{"formula": "Bi10Se3", "sg": "R-3m, no. 166", "case": "chlorine on the selenium site (Cl(Se)) (3-fold site), 1 out of 12", "xc": "HSE06+D3(BJ)", "calculated electronic gap between occupied and empty levels [eV]": 0.000}